Q: What does HSE06 give for C on Al's site next to F on O's site in α-Al2O3 in R-3c (charge +1, spin 1/2, about C1 symmetry, nucleus: Al with 5 O at 1.83 to 2.13 Å and 1 F at 1.85 Å, 3.17 Å from the atom with the most spin) (remark: the isotropic part lacks core polarization)?
A: The ²⁷Al Fermi contact coupling A_iso is 18.1 MHz and the ²⁷Al anisotropic hyperfine constant b (A∥ = a + 2b) is 1.55 MHz.

Q: What does LAK on r²SCAN geometries give for an O atom (bonded to 1 In and 2 Zn; 3.70 Å from the defect) at an O vacancy holding one H (charge -1; as H on metal; the missing O was bonded to 2 In, 1 Ga and 1 Zn; nearest metals In at 1.8 Å, Zn at 1.9 Å, Ga at 2.3 Å, In at 2.6 Å and Zn at 3.0 Å) in amorphous InGaZnO4 (remark: such values missed their lab check; a learned potential made the glass; it may ionize in a larger cell; metals trap two of the electrons, and in HSE06 such forms are almost never as stable as charge +1)?
A: The ¹⁷O C_Q is 2.42 MHz.

Q: What does ωB97M-V without VV10//ωB97X-D3(BJ) give for gaseous PH(NEt2)2 (name: bis(diethylamino)phosphine) (remark: not checked against measurements)?
A: The orientationally averaged static electronic polarizability is 21.3 Å3.

Q: What does rev-vdW-DF2 give for the reaction HCOOH* → HCOO* + H* on Mo(110) precovered with 2.7 CH2CHCH2 per nm² (1.12 nm² cell) (remark: not checked against measurements)?
A: The ΔE_rxn (species adsorbed separately) is -1.27 eV.

Task: estimate the collision-limit rate theory on ωB97M-V//ωB97X-D3(BJ) result for the gas-phase ligand exchange HfH3I + AlH3 → HfH4 + AlH2I (remark: not checked against measurements; no saddle was found, and the real rate may be far lower; the pair may be trapped as a complex).
Answer: upper bound on log₁₀(k∞/k_coll) at 100 °C -7.3, upper bound on log₁₀(k∞/k_coll) at 200 °C -5.8, upper bound on log₁₀(k∞/k_coll) at 300 °C -4.9 and upper bound on log₁₀(k∞/k_coll) at 400 °C -4.2

Q: What does ωB97M-V/C-PCM//B3LYP-D4 give for reaction of Sn(CH3)(OH)2-OSn(OH)2CH3 with H2PO4⁻ in water breaking the Sn-O bond (cluster model of a tin-oxo resist) (3 additional explicit water molecules, 1 M etchant, pathway in which the metal first binds the incoming group) (remark: this method missed its lab check; no saddle was found, so a constrained structure stands in for it; includes the metal's uptake of water; the metal may hold too few waters; forms with a further bridge, which can be much lower, were left out)?
A: The Gibbs energy of the third transition state relative to the separated reactants (Sn-O forms and Sn-O breaks, 25 °C) is -34.0 kJ/mol.

Task: estimate the B3LYP-D4/C-PCM with 12 explicit outer waters result for aqueous [Pt(NO3)(OH)(H2O)2] (square planar, singlet, ligand bound by 1 O; ligand, in any protonation state: nitrate).
Answer: mean Pt–O_ligand bond distance 2.023 Å, average platinum–hydroxide bond distance 2.015 Å, d_avg(Pt–OH₂) 2.054 Å, number of hydrogen bonds accepted from the solute by outer-shell water molecules 5 and number of H-bonds accepted from outer-shell waters 6

Q: What does HSE06 give for a Si atom occupying a Hf lattice site neighboring a La atom occupying a Hf lattice site in HZO (HfZrO4) in Pc, monoclinic (polar orthorhombic phase, Hf and Zr in alternate (001) planes, charge 0, spin 1/2, about C1 symmetry, nucleus: La with 8 O at 2.32 to 2.91 Å, part of the defect, 4.56 Å from the atom with the most spin) (remark: a lower, rearranged state exists; the isotropic part lacks core polarization)?
A: The A_iso(¹³⁹La) is 28.5 MHz and the anisotropic HF constant b of ¹³⁹La (defined by A∥ = a + 2b) is 8.81 MHz.